Computed values

Cs2PbTeSe in P21/m | HSE06 | calculated least direct gap: 1.87 eV | calculated band gap with spin-orbit coupling: 1.38 eV | calculated least direct gap with spin-orbit coupling: 1.62 eV
BaSrHg4 in P6/mmm | r²SCAN | interband ε2 (0.5 eV): 57 | interband ε2 (0.75 eV): 35 | interband ε2 (1 eV): 25 | interband ε2 (1.25 eV): 19 | interband ε2 (1.5 eV): 19 | interband ε2 (2 eV): 11
K2CeScTe4 in P2/m | r2SCAN+rVV10 | calculated band gap: 0.73 eV
Ba2MgRh4Sn3 in P-4m2 | r²SCAN | absorption of a small sphere in water (400 to 700 nm): 23 μm²/μm³ | absorption of a small sphere in water (700 to 1350 nm): 6.5 μm²/μm³
BaMg2Au2Sn2 in R-3m | r²SCAN | calculated band gap with spin-orbit coupling: 0.00 eV
TlYZnSe3 in Cmcm | r2SCAN+rVV10 | mean Bader basin volume (Tl): 30.1 Å³ | mean Bader basin volume (Y): 14.9 Å³ | mean Bader basin volume (Zn): 13.8 Å³ | mean Bader basin volume (Se): 33.4 Å³
La6AgSi2 in Immm | r²SCAN | volume: 31.0 Å³/atom
UPuN2 in R-3m | r²SCAN | volume: 14.9 Å³/atom
CrZn2Ga in P4/mmm | r²SCAN (remark: metallic, and in good metals electrons carry most of the heat) | bulk over shear modulus: 1.45 | longitudinal sound speed: 5.04 km/s | transverse sound speed: 3.02 km/s | mean sound speed: 3.34 km/s | Debye temperature: 410 K | minimum lattice thermal conductivity: 1.0 W/(m K)
Co3TeO8 in P63mc | r2SCAN+U | bulk modulus: 151 GPa
Tl2FeF5 in P4/mmm | r2SCAN+U | energy above hull: 17 meV/atom | density: 6.11 g/cm³ | formation energy with spin-orbit coupling: -2.256 eV/atom
Ba3IrZn2 in Pnma | r²SCAN | formation energy: -0.26 eV/atom
YTe in P63/mmc | r2SCAN+rVV10 | mean Bader charge (Y): 1.61 e | mean Bader charge (Te): -1.61 e
TlCu2MnTe4 in I-42m | r2SCAN+rVV10 | volume: 28.9 Å³/atom
RbCrP2Se4S3 in C2 | r2SCAN+rVV10 | mean Bader basin volume (Rb): 29.2 Å³ | mean Bader basin volume (Cr): 10.5 Å³ | mean Bader basin volume (P): 12.8 Å³ | mean Bader basin volume (Se): 32.3 Å³ | mean Bader basin volume (S): 29.0 Å³
ZrSnS4 in C2/m | r2SCAN+rVV10 | hole mass (at 11° from the normal to the bc plane): 0.35 m_e | hole mass (along b): 2.5 m_e | hole mass (at 11° from c): 4.6 m_e
Zr6NbIr5 in Cmmm | r²SCAN | states at the Fermi level per eV per atom of its element (Zr 4d): 0.39 | states at the Fermi level per eV per atom of its element (Nb 4d): 0.44 | states at the Fermi level per eV per atom of its element (Ir 5d): 0.47
NbC in P63/mmc | r²SCAN | absorption of a small sphere in water (400 to 700 nm): 15 μm²/μm³ | absorption of a small sphere in water (700 to 1350 nm): 3.8 μm²/μm³
Co2MnGa in P4/mmm | r²SCAN | quadrupole coupling size (Mn): 17.1 MHz | highest NQR line (Mn): 5.12 MHz | field gradient Vzz (Ga): 3.18 ×10²¹ V/m² | field gradient's asymmetry (Ga): 0.00 | quadrupole coupling size (Ga): 13.2 MHz | highest NQR line (Ga): 6.58 MHz
LaAuGe in P63mc | r²SCAN | unscreened plasma energy of free electrons: 1.54 eV | least unscreened plasma energy over polarisations: 0.95 eV | lowest plasmon: 12.88 eV | plasmonic quality −ε1/ε2 at 633 nm: 0.04 | sunlight absorbed by an opaque piece: 47 % | daylight through a 10 nm film: 30 %
ordered NbTe0.5S1.5 in Pm | r2SCAN+rVV10 | nearest neighbours (Nb–S): 2.46 Å | nearest neighbours (Nb–Te): 2.80 Å
Ti5Ni3 in I4/mcm | r²SCAN | reflectance (450 nm): 54 % | reflectance (550 nm): 55 % | reflectance (633 nm): 54 % | reflectance (650 nm): 55 %
SrCaN in C2/m | r2SCAN+rVV10 | unscreened plasma energy of free electrons: 2.67 eV | least unscreened plasma energy over polarisations: 0.91 eV | lowest plasmon: 1.38 eV | interband onset: 1.72 eV | width of clear window above plasmon: 0.34 eV | sunlight absorbed by an opaque piece: 69 %
Sr(PF6)Cl in R3m | HSE06 | calculated least direct gap: 7.02 eV | calculated band gap with spin-orbit coupling: 6.98 eV